Compound; Space group; System; Functional; Surface energy γ [J/m²]
intermetallic Mn3RhPd2; C2/m; (310)-oriented surface; r2SCAN; 1.74
Tc5BeSi2 (technetium beryllium silicide); I4/mcm; (112)-oriented surface; r2SCAN; 2.55
Mg6Pt5H7 (magnesium platinum hydride); C2/m; (11-2)-oriented surface; r2SCAN; 0.85
wurtzite lanthanum mononitride; P63mc; (21-30)-oriented surface; r2SCAN; 0.85
Ir6Zn2B; Fm-3m; (110) surface; r2SCAN; 2.08
GeO6Sn2; P42/mnm; (201)-oriented surface; r2SCAN; 1.43
Ba3BiC4Cs4F3O12Se; Pm; (010)-oriented surface; r2SCAN+rVV10; 0.30
molybdenum hemicarbide; Pbcn; (111)-oriented surface; LDA; 3.14
intermetallic Ba3CaMg5Bi6; Cm; (11-1)-oriented surface; r2SCAN; 0.48
PrRe2SiC; Cmcm; (111) surface; r2SCAN; 2.16
CdGeS2; R-3m; (10-11) surface; r2SCAN+rVV10; 0.49
intermetallic Ti2RuRh; Fm-3m; (110)-oriented surface; PBEsol; 2.19
intermetallic Ta7Mo2Ga3; P42/mmc; (201)-oriented surface; r2SCAN; 2.44
intermetallic V2Mo3; R-3m; (10-11)-oriented surface; r2SCAN; 3.40
Mg6Cd2SeS7; I4/mmm; (310) surface; r2SCAN; 0.60
Sc7Ti2TaN10 (scandium titanium tantalum nitride); P2/m; (201)-oriented surface; r2SCAN; 1.65
cesium metatantalate; Pbcm; (100)-oriented surface; r2SCAN; 0.35
As2SSb2Te5; R3m; (10-14)-oriented surface; r2SCAN+rVV10; 0.34
ZnCoS2 (zinc cobalt sulfide); P-4m2; (114)-oriented surface; r2SCAN; 0.71
orthorhombic magnesium tin nitride; -; (100)-oriented surface; r2SCAN; 1.78
STeZn2; Pna21; (210)-oriented surface; r2SCAN; 0.33
BaBiKO7U; P21/m; (32-1)-oriented surface; r2SCAN; 0.64
BiLaO2Se; Cmcm; (130)-oriented surface; r2SCAN; 0.67
Ag2AlBSe4; I-4; (101) surface; r2SCAN; 0.29